Simulation summary

HSE06 predicts that rhombohedral Ba4Pd4Li3AgZn4 (space group R3m) has a D(E) averaged from about 0.4 eV below to about 0.4 eV above EF of 0.440 states/eV per atom.
PBEsol+D3 gives chalcopyrite CuGaS2 (space group I-42d) (-3% uniaxial strain along [110], other dimensions held) an effective mass of electrons of 0.13 m₀. Measurements on unstrained CuGaS2 (I-42d) find an electron mass of 0.13 m_e (phase-shift-difference).
GGA-PBEsol predicts that rhombohedral Ca2CoPt3 (space group R-3m) (remark: not the ground state) has a magnetic moment of 0.3 μ_B/atom.
GGA-PBEsol predicts that orthorhombic Ir2PtNi (space group Cmcm) (remark: without LO-TO splitting) has an ω_max(Γ) of 219 cm⁻¹.
r²SCAN predicts that cubic TaCo (space group Pm-3m) (remark: not the ground state) has a D_calc of 13.76 g/cm3, an average nearest-neighbor distance of 2.659 Å, a length of lattice vector a of 3.071 Å and an average distance from the Co site to its 8 nearest neighbors of 2.659 Å.
r²SCAN predicts that monoclinic Li2CuSbS4 (space group Pc) has an effective mass of electrons of 0.43 m₀.
PET-MAD-S 1.6+D3(BJ) (machine-learned potential) predicts that urea phase IV (CH4N2O) (P = 0.5 GPa) has a lowest optical phonon frequency at Γ (imaginary shown as negative) of 72.23 cm⁻¹.
PBEsol+D3(BJ) gives InGaS2 (space group P3m1) an effective mass of electrons of 0.18 m₀.